DFT results

- 5-atom Pd nucleus on a Mo(110) substrate, lowest-energy structure found, unreacted with the surface: GGA-PBEsol (remark: the same calculation in r2SCAN+rVV10 missed its lab check) E_b = [n E_adatom/slab − E_cluster/slab − (n − 1) E_slab]/n 0.16 eV, detachment energy of one atom to an isolated adatom 0.25 eV, formation energy per metal atom (reference: bulk metal) -0.54 eV, binding energy per atom relative to free atoms (positive = bound) 4.98 eV, energy required to break up into separate 3- and 2-atom clusters on the surface 0.33 eV
- a 5-atom Al cluster on Ti(0001), lowest form found, unreacted with the surface: RPBE (remark: the same calculation in r2SCAN+rVV10 missed its lab check; a larger cell may hold a lower, longer shape; the slab's magnetism may be an artefact) E_b = [n E_adatom/slab − E_cluster/slab − (n − 1) E_slab]/n 0.26 eV, detachment energy of one atom to an isolated adatom 0.44 eV, formation energy per metal atom (reference: bulk metal) -0.36 eV, binding energy per atom relative to free atoms (positive = bound) 3.51 eV, energy required to break up into separate 3- and 2-atom clusters on the surface 0.58 eV
- 3-atom Ni nucleus on a Ta(110) substrate, lowest-energy structure found, unreacted with the surface: RPBE (remark: the same calculation in r2SCAN+rVV10 missed its lab check) E_b = [n E_adatom/slab − E_cluster/slab − (n − 1) E_slab]/n 0.03 eV, detachment energy of one atom to an isolated adatom 0.08 eV, formation energy per metal atom (reference: bulk metal) -0.44 eV, binding energy per atom relative to free atoms (positive = bound) 4.57 eV
- a 2-atom Pt cluster on Si(111), with one CH3 on each top Si atom, lowest form found, unreacted with the surface: HSE06+D3(BJ)//r2SCAN+rVV10 (remark: the same calculation in r2SCAN+rVV10 missed its lab check; includes a reaction with the surface; rests on an intact structure that is metastable against reacting with the surface) E_b = [n E_adatom/slab − E_cluster/slab − (n − 1) E_slab]/n -1.76 eV, detachment energy of one atom to an isolated adatom -3.52 eV
- 5-atom Al nucleus on a Cu(100) substrate, lowest-energy structure found, unreacted with the surface: RPBE (remark: the same calculation in r2SCAN+rVV10 missed its lab check; a larger cell may hold a lower, longer shape) E_b = [n E_adatom/slab − E_cluster/slab − (n − 1) E_slab]/n 0.22 eV, detachment energy of one atom to an isolated adatom 0.20 eV, formation energy per metal atom (reference: bulk metal) -0.10 eV, binding energy per atom relative to free atoms (positive = bound) 3.26 eV, energy required to break up into separate 3- and 2-atom clusters on the surface 0.54 eV
- Cu cluster of 4 atoms on θ-TaN(0001) with the next N layer fully replaced by NH, lowest-energy structure found, unreacted with the surface: r2SCAN+rVV10 (remark: this method missed its lab check; the program warned about an electronic state; the slab's magnetism may be an artefact; an idealized termination) E_b = [n E_adatom/slab − E_cluster/slab − (n − 1) E_slab]/n 0.46 eV, detachment energy of one atom to an isolated adatom 0.58 eV, formation energy per metal atom (reference: bulk metal) 1.69 eV, binding energy per atom relative to free atoms (positive = bound) 2.45 eV, energy required to break up into separate 2- and 2-atom clusters on the surface 1.85 eV
- a 4-atom Fe cluster on bare TiN(100), lowest form found, unreacted with the surface: r2SCAN+rVV10 (remark: this method missed its lab check; its magnetic state differs between methods) E_b = [n E_adatom/slab − E_cluster/slab − (n − 1) E_slab]/n 0.81 eV, detachment energy of one atom to an isolated adatom 1.78 eV, formation energy per metal atom (reference: bulk metal) 1.49 eV, binding energy per atom relative to free atoms (positive = bound) 3.39 eV, energy required to break up into separate 2- and 2-atom clusters on the surface 2.07 eV
- graphene-supported Al_6 cluster, lowest-energy structure found, unreacted with the surface: r2SCAN+rVV10 (remark: this method missed its lab check; the program warned about an electronic state) E_b = [n E_adatom/slab − E_cluster/slab − (n − 1) E_slab]/n 1.16 eV, formation energy per metal atom (reference: bulk metal) 1.57 eV, binding energy per atom relative to free atoms (positive = bound) 2.17 eV, energy required to break up into separate 4- and 2-atom clusters on the surface 3.78 eV, energy required to break up into separate 3- and 3-atom clusters on the surface 3.90 eV
- 2-atom Ir nanocluster on the hydroxylated α-Al₂O₃(0001) surface carrying 15.3 bridging OH per nm², lowest-energy structure found, unreacted with the surface: HSE06+D3(BJ)//r2SCAN+rVV10 (remark: the same calculation in r2SCAN+rVV10 missed its lab check) E_b = [n E_adatom/slab − E_cluster/slab − (n − 1) E_slab]/n 1.39 eV, detachment energy of one atom to an isolated adatom 2.78 eV, binding energy per atom relative to free atoms (positive = bound) 2.75 eV
- adsorbed tungsten cluster of 5 atoms on single-layer MoSe₂, lowest-energy structure found, unreacted with the surface: GGA-PBEsol (remark: the same calculation in r2SCAN+rVV10 missed its lab check; rests on an intact structure that is metastable against reacting with the surface) E_b = [n E_adatom/slab − E_cluster/slab − (n − 1) E_slab]/n 3.60 eV, detachment energy of one atom to an isolated adatom 4.48 eV, energy required to break up into separate 3- and 2-atom clusters on the surface 6.46 eV
- 2-atom iridium cluster on oxygen-covered W(110) (1/2 monolayer, three-fold hollows, 2×1), best structure found, including reacted configurations: GGA-PBEsol (remark: the same calculation in r2SCAN+rVV10 missed its lab check; it reacts with the surface, and a lower structure may well be missing) E_b = [n E_adatom/slab − E_cluster/slab − (n − 1) E_slab]/n 0.11 eV, formation energy per metal atom (reference: bulk metal) 1.32 eV, binding energy per atom relative to free atoms (positive = bound) 7.06 eV
- a 5-atom Ru cluster on monolayer 1T-HfS2, lowest form found, unreacted with the surface: GGA-PBEsol (remark: the same calculation in r2SCAN+rVV10 missed its lab check; a larger cell may hold a lower, longer shape; rests on an intact structure that is metastable against reacting with the surface) E_b = [n E_adatom/slab − E_cluster/slab − (n − 1) E_slab]/n 0.34 eV, detachment energy of one atom to an isolated adatom 0.51 eV, formation energy per metal atom (reference: bulk metal) 1.74 eV, binding energy per atom relative to free atoms (positive = bound) 6.03 eV
- a 3-atom Ag cluster on bare monoclinic HfO2(-111), lowest form found, unreacted with the surface: GGA-PBEsol (remark: the same calculation in r2SCAN+rVV10 missed its lab check) E_b = [n E_adatom/slab − E_cluster/slab − (n − 1) E_slab]/n 0.92 eV, detachment energy of one atom to an isolated adatom 0.86 eV, formation energy per metal atom (reference: bulk metal) 1.40 eV, binding energy per atom relative to free atoms (positive = bound) 1.68 eV
- a 4-atom Mn cluster on monolayer WSe2, lowest form found, unreacted with the surface: r2SCAN+rVV10 (remark: this method missed its lab check) E_b = [n E_adatom/slab − E_cluster/slab − (n − 1) E_slab]/n 0.90 eV, detachment energy of one atom to an isolated adatom 1.29 eV, binding energy per atom relative to free atoms (positive = bound) 1.42 eV, energy required to break up into separate 2- and 2-atom clusters on the surface 1.84 eV
- a 3-atom Mo cluster on bare TiC(100), lowest form found, unreacted with the surface: RPBE (remark: the same calculation in r2SCAN+rVV10 missed its lab check; rests on an intact structure that is metastable against reacting with the surface) E_b = [n E_adatom/slab − E_cluster/slab − (n − 1) E_slab]/n 0.72 eV, detachment energy of one atom to an isolated adatom 1.26 eV, formation energy per metal atom (reference: bulk metal) 1.78 eV, binding energy per atom relative to free atoms (positive = bound) 3.88 eV
- cluster of 5 Ag atoms on Ag(111), lowest-energy structure found, unreacted with the surface: r2SCAN+rVV10 (remark: this method missed its lab check) E_b = [n E_adatom/slab − E_cluster/slab − (n − 1) E_slab]/n 0.29 eV, detachment energy of one atom to an isolated adatom 0.48 eV, formation energy per metal atom (reference: bulk metal) 0.48 eV, binding energy per atom relative to free atoms (positive = bound) 2.69 eV, energy required to break up into separate 3- and 2-atom clusters on the surface 0.84 eV